DFT results

Crystal	Space group	Case	Functional	Result
NiSi2	Fm-3m, no. 225	randomly distributed substitutional P on Si sites, 5.8 defects per 100 lattice sites, i.e. 9% of the Si sublattice	PBEsol	shortest P–P distance 2.75 Å; d_min(P–Ni) 2.31 Å; d_min(P–Si) 2.62 Å; shortest Ni–Ni distance 3.76 Å; d_min(Ni–Si) 2.31 Å; shortest Si–Si distance 2.64 Å
Co	P63/mmc, no. 194	randomly distributed substitutional P on Co sites, c = 6.2/100 per lattice site, FM starting guess	PBEsol	shortest P–P distance 2.64 Å; d_min(P–Co) 2.23 Å; shortest Co–Co distance 2.31 Å